DFT results

ScRhCoSi2 (C2), [100] axis strained uniaxially by -0.5% | DFT (PBEsol) | cell volume per atom 14.2 Å³ per atom
CrO (P42/mmc) | SCAN0 | maximum atom-resolved spin moment 3.505 μB
Pb2AlNbO6 (Fm-3m), +1.2% uniaxial strain along [110] | SevenNet-0+D3(BJ) (machine-learned potential) | elastic strain energy 1.166 meV/atom | longitudinal stress in uniaxial tension (+) or compression (−) 2.525 GPa
Ru4SiGe (Pmc21) | DFT (PBEsol) | D(E) averaged from about 0.4 eV below to about 0.4 eV above EF 0.836 states/eV per atom | isotropic shear modulus μ (Hill approximation) 107.0 GPa | Young's modulus (Voigt–Reuss–Hill average) 284.0 GPa | Poisson's ratio (Voigt–Reuss–Hill average) 0.327 | aggregate compressional wave velocity VP 6.271 km s⁻¹ | shear sound speed (polycrystalline) 3.182 km s⁻¹